First-principles data

Compound & Space group & Method & Volume [Å³ per atom] \\
\hline
cubic CdNiC₆N₆ & Fm3̄m, cubic & SG4 & 21.7 \\